Cs2Pb2IBr5 (space group I4/mmm, tetragonal) | SCAN (remark: doubtful: the cell and its end members may not have kept one structure) | ΔE_mix vs. Pm-3m CsPbBr3 and Pm-3m CsPbI3 4.125 meV per atom